| Compound | Case | Theory | Remark | ¹⁷O quadrupole coupling C_Q (eQV_zz/h) [MHz] |
|---|---|---|---|---|
| a-InGaZnO4 model prepared by cooling at 3 K/ps | O atom (bonded to 2 In and 1 Zn at 1.99 to 2.05 Å), pristine structure from quench run 2 | HSE06 on r2SCAN geometries | such values missed their lab check; a learned potential made the glass | 4.40 |